Calculated properties

ordered Ge0.75Sn0.25 (R3m) was studied in r2SCAN (remark: metallic, and in good metals electrons carry most of the heat; the lattice part leaves out scattering by electrons, so may be too high), where its lowest Γ-point phonon frequency excluding acoustic modes (imaginary reported as negative) equals 53.43 1/cm, its average lattice thermal conductivity at room temperature equals 28.51 W/(m·K), its phonon thermal conductivity perpendicular to the c-axis at room temperature equals 29.90 W/(m·K), its phonon thermal conductivity along the c-axis at room temperature equals 25.75 W/(m·K) and its average lattice thermal conductivity of the isotopically pure crystal at room temperature equals 31.52 W/(m·K).
TiAgCu (I4mm) was studied in r2SCAN (remark: without LO-TO splitting), where its top zone-centre optical mode equals 250 1/cm.
Sc3CdGa2 (P4/mmm) was studied in PET-OMAD-S (machine-learned potential), where its bulk modulus equals 77 GPa.
Within AFQMC, Li3ClBr2 (Imm2) is found to have a cohesion energy of 3.411 eV atom⁻¹.
Ba3SrGa4Si4 (P-6m2) (uniaxial strain ε = -1.5% along [0001]) was studied in r2SCAN (remark: without LO-TO splitting), where its top zone-centre optical mode equals 352 1/cm.
Within PBEsol, BaPtSO6 (P312) is found to have a bulk modulus of 121 GPa.
Within PET-OMat-S (machine-learned potential), ordered MgS0.8Se0.2 (C2/m) is found to have a V/N of 18.4 Å3/atom.
Within HSE06, Al3BP4 (R3m) is found to have a V/N of 18.3 Å3/atom.
Within LDA, Cs2TeS2 (Cmc2_1) (remark: doubtful: it includes the strain energy of another functional's geometry) is found to have an E_form of -0.93 eV atom⁻¹.
Fe2CrCSn (P4/mmm) was studied in LDA, where its net magnetization equals 0.79 μB/atom.
Within PBEsol, NaRb2TlF6 (R-3) (-2.25% (0001) biaxial strain, out-of-plane dimension fixed) is found to have an ε(0) of 9.2.
AgSn2 (Fm-3m) (+1.6% (111) biaxial strain, out-of-plane dimension fixed) was studied in HSEsol (remark: doubtful), where its N(E) within ~0.2 eV of E_F equals 0.489 states/eV per atom and its Fermi velocity averaged over the Fermi surface equals 11.29 10⁵ m/s.
Within r²SCAN+SOC, Y2NBi (P4/nmm) (-1% biaxial strain in the (110) plane) is found to have a N(E) within ~0.2 eV of E_F of 0.071 states/eV per atom, a strain energy per atom of 2.779 meV/atom and a mean in-plane normal stress in the tension-positive convention of -1.957 GPa.
HfRh4Zn2Ga (P4/mmm) was studied in r2SCAN, where its V/N equals 14.2 Å3/atom.
ordered Ba0.5Ca0.5Te (R-3m) was studied in PET-OMAD-S (machine-learned potential), where its V/N equals 36.3 Å3/atom.
AlB3P2Sb2 (Cmm2) was studied in r2SCAN, where its E_form equals 0.15 eV atom⁻¹.